Simulation summary

According to r²SCAN, from the optical spectrum, Sc₄SeS₄ [I4/m, #87] (wavelength: 633, thickness: 10) has a free-carrier plasma frequency ω_p of 3.60 eV.
At the r²SCAN+rVV10, from the optical spectrum level, Ac₄GeTe₃ [Cmmm, #65] (wavelength: 633, thickness: 10) shows a free-carrier plasma frequency ω_p of 3.19 eV.